First-principles data

| Crystal | Case | Theory | Remark | d(F–Xe) [Å] | z − z(top heavy atom of the adsorbate-free surface) [Å] |
|---|---|---|---|---|---|
| fluorinated (-111) surface of monoclinic HfO₂ with 18.3 F atoms per nm² | F atom (bonded to Xe) of intact adsorbed XeF2, coverage 0.76 per nm² | r²SCAN+rVV10 | the surface is metastable, as it has a lower form; a bond of the surface opens | 1.93 | 2.9 |